DFT results

YAl3C3 [P6_3/mmc], elements: metals
functional: r²SCAN
formation energy E_f of the most favorable swap defect between two different elements: 3.96 eV

PaNi5 [P6/mmm], elements: metals
functional: r²SCAN
remark: another defect is cheaper
formation energy E_f of the most favorable swap defect between two different elements: 4.17 eV

FeCo2Ni2Zn [P4/mmm], elements: metals
functional: r²SCAN
formation energy E_f of the most favorable swap defect between two different elements: 0.13 eV

AgZn3GaS5 [P1]
functional: r²SCAN
formation energy E_f of the most favorable swap defect between two different elements: 0.14 eV

tetragonal Fe3B [I-4]
functional: r²SCAN
formation energy E_f of the most favorable swap defect between two different elements: 2.14 eV

Ba2AgGaO4 [P4/mmm], elements: metals
functional: r²SCAN
formation energy E_f of the most favorable swap defect between two different elements: 3.56 eV

ThAl4C4 [P-3m1]
functional: r²SCAN
formation energy E_f of the most favorable swap defect between two different elements: 2.24 eV

BaBi4Ti4O15 [P1]
functional: r²SCAN
formation energy E_f of the most favorable swap defect between two different elements: -0.35 eV